Simulation summary

## CoRhIn4 (Pmmm), 1 + 1 superlattice
HSE06 hybrid DFT results
remark: doubtful: it includes the strain energy of another functional's geometry
formation energy per atom: -0.16 eV atom⁻¹